* Ba2CuGa3Al4 in #21, point defect Tl_Ga (5-fold site), 1/9 substitution: HSEsol near-Fermi-level density of states (DOS, window half-width ≈ 0.4 eV) 0.292 states/eV per atom
* W3Al in Pm-3n: DFT (r2SCAN) near-Fermi-level density of states (DOS, window half-width ≈ 0.4 eV) 0.372 states/eV per atom
* hcp Ru in #194: WC near-Fermi-level density of states (DOS, window half-width ≈ 0.4 eV) 0.821 states/eV per atom
* Ta2PdSe6 in #12, point defect Bi_Se (site 2 of 3), 1/18 substitution: MS0 near-Fermi-level density of states (DOS, window half-width ≈ 0.4 eV) 0.267 states/eV per atom
* Ag3GeS4 in #121, neutral point defect He_i, supercell size: 32 atoms: DFT-PBEsol near-Fermi-level density of states (DOS, window half-width ≈ 0.4 eV) 0.494 states/eV per atom
* Zr2Fe3Si in #194: PBEsol+SOC near-Fermi-level density of states (DOS, window half-width ≈ 0.4 eV) 0.691 states/eV per atom, largest local magnetic moment (spin contribution) 1.650 μB, maximum absolute site-resolved orbital moment m_orb 0.048 μB
* CdI2-type ZrTe2, point defect Rh_Zr, 1/9 substitution: r2SCAN+D3(BJ) near-Fermi-level density of states (DOS, window half-width ≈ 0.4 eV) 0.243 states/eV per atom
* Ba2NiBiO6 in #225: DFT (r2SCAN) (remark: doubtful) near-Fermi-level density of states (DOS, window half-width ≈ 0.4 eV) 0.175 states/eV per atom
* TiTaSn4 in #140, point defect Mo_Ti, 1/4 substitution: DFT-PBEsol near-Fermi-level density of states (DOS, window half-width ≈ 0.4 eV) 0.665 states/eV per atom
* PtCoO2 in R-3m, As substituting for Co, 1 in 7: TPSS near-Fermi-level density of states (DOS, window half-width ≈ 0.4 eV) 0.469 states/eV per atom
* NbVC in #12, neutral point defect Va_C (next to 4 Nb and 2 V), supercell size: 36 atoms: DFT-PBEsol near-Fermi-level density of states (DOS, window half-width ≈ 0.4 eV) 0.684 states/eV per atom
* GaAlNAs in Cm, Sn substituting for Ga (next to 3 N), 1 in 9: DFT (r2SCAN) near-Fermi-level density of states (DOS, window half-width ≈ 0.4 eV) 0.106 states/eV per atom
* Ta2TiC3 in #47: rev-vdW-DF2 near-Fermi-level density of states (DOS, window half-width ≈ 0.4 eV) 0.320 states/eV per atom
* HfTiPt3 in #63: optPBE-vdW near-Fermi-level density of states (DOS, window half-width ≈ 0.4 eV) 0.620 states/eV per atom
* Ta8Cd2C4AsP in Imm2: DFT-PBEsol (remark: doubtful: it relaxed to a cell whose proportions differ from the given one's by over 8%) near-Fermi-level density of states (DOS, window half-width ≈ 0.4 eV) 0.322 states/eV per atom, alloy formation enthalpy from the P-6m2 parent compounds Ta4CdC2As and Ta4CdC2P 4.102 meV atom⁻¹
* Ni6In2SnSb in Pmm2, neutral In vacancy (site 1 of 2), 30-atom cell: DFT (r2SCAN) near-Fermi-level density of states (DOS, window half-width ≈ 0.4 eV) 0.672 states/eV per atom
* CsCl-type RuAl, point defect Sb_Al, 25% Sb substitution: HSE12s near-Fermi-level density of states (DOS, window half-width ≈ 0.4 eV) 0.231 states/eV per atom
* Nb3WMo4 in #123, vanadium-for-W substitution, 1/4 substitution: DFT (r2SCAN) near-Fermi-level density of states (DOS, window half-width ≈ 0.4 eV) 0.586 states/eV per atom
* B1 YP, point defect Te_P, 1/16 substitution: DFT-PBEsol near-Fermi-level density of states (DOS, window half-width ≈ 0.4 eV) 0.133 states/eV per atom
* YZr3N4 in Cmmm: DFT (LDA) near-Fermi-level density of states (DOS, window half-width ≈ 0.4 eV) 0.285 states/eV per atom
* ZrTa3C4 in #47: optB88-vdW near-Fermi-level density of states (DOS, window half-width ≈ 0.4 eV) 0.321 states/eV per atom
* Ba2ZrRuO6 in Fm-3m, neutral Zr-on-Ba antisite, 30-atom cell: DFT (r2SCAN) near-Fermi-level density of states (DOS, window half-width ≈ 0.4 eV) 0.213 states/eV per atom, spin polarization near the Fermi level -88.71 %, net μ_spin per cell 4 μB, largest local magnetic moment (spin contribution) 1.061 μB
* Ba4Mg3Zn in #123, point defect In_Zn, 1/4 substitution: DFT (r2SCAN) near-Fermi-level density of states (DOS, window half-width ≈ 0.4 eV) 0.886 states/eV per atom
* Ca3LaAl8 in #160, point defect Ta_Ca (next to 12 Al, 3 Ca and 1 La), 16.7% Ta substitution: r2SCAN+SOC near-Fermi-level density of states (DOS, window half-width ≈ 0.4 eV) 0.467 states/eV per atom